Calculated properties

At the DFT-LDA level, Li4K2SbAs [Pmm2] shows a B_0 of 22 GPa. At the HSE06 hybrid DFT level, the Co4Fe (110) surface [I4/m] (8.8 Å film) shows a net magnetic moment μ of 2.21 Bohr magnetons per atom. At the r²SCAN+rVV10 level, the (110) surface of PtNi2CuAl4 [P4mm] (8.2 Å film) shows a workfunction of 4.84 eV. At the r2SCAN meta-GGA level, CoLuH3 [Cmcm] shows a density of states within about 0.4 eV of the Fermi energy of 0.211 states/eV per atom. According to HSE06 hybrid DFT, the AlNiGd (10-10) surface [P-62m] (17.7 Å film) has a density of states within about 0.2 eV of the Fermi energy of 0.516 states/eV per atom, a spin polarization ratio near the Fermi energy of 19.13 % and a largest on-site spin moment of 7.279 μB. At the HSE06+D3 level, a sheet of HfTiS2Se2 [C2/m] (2 layers) shows a cleaving energy of 0.28 J m⁻². At the HSE06 hybrid DFT level, the (110) surface of Ti5NiGa4 [P4/mmm] (3.9 Å film) (remark: doubtful) shows a density of states within about 0.2 eV of the Fermi energy of 0.270 states/eV per atom. At the r2SCAN meta-GGA level, the (100) surface of MgSnP [P4/nmm] (8.8 Å film) (remark: doubtful) shows a density of states within about 0.2 eV of the Fermi energy of 0.294 states/eV per atom. According to DFT (PBEsol), Ga4InIr5 [P4/mmm] has a density of states within about 0.2 eV of the Fermi energy of 0.279 states/eV per atom, a VRH shear modulus G of 78.46 GPa, a Young's modulus (Voigt–Reuss–Hill average) of 211.4 GPa, a c11 of 366.7 GPa, a c12 of 140.4 GPa and a c13 of 186.9 GPa. According to HSE06 hybrid DFT, the SmKS2 (11-20) surface [R-3m] (4.1 Å film) (remark: doubtful) has an electron affinity (EA) of 2.96 eV. According to DFT (PBEsol), AlPt6Y2 [C2/m] has a B_0 of 176 GPa. At the DFT (PBEsol) level, a slab model of the (101) surface of Co2GdB2 (about 10 Å thick, with Fe for the outermost Co) shows a mean NN distance of 2.120 Å, a thickness d from the bottommost to the topmost atom of 8.659 Å and a distance from a substituent to the closest unsubstituted atom of the slab of 1.898 Å. According to HSE12s, the Al5P4Sb (010) surface [Cm] (7.9 Å film) has an electron affinity (EA) of 4.19 eV. At the HSE06 hybrid DFT level, FeAlV6N2 [Amm2] shows a density of states within about 0.4 eV of the Fermi energy of 0.520 states/eV per atom and a mixing energy relative to V3FeN and V3AlN in the Cmcm structure of 11.41 meV per atom. According to r2SCAN meta-GGA, the Cu3Ag (110) surface [P4/mmm] (5.7 Å film) has a workfunction of 4.51 eV. At the DFT (PBEsol) level, Sb4Te4Se3S [P1] shows a volumetric mass density of 6.069 g/cc, a mean NN distance of 2.647 Å, a unit cell dimension a of 7.281 Å, a lattice parameter b of 7.588 Å, a c-axis lattice parameter of 7.820 Å and an average bond length from Se to its 3 closest atoms of 2.794 Å.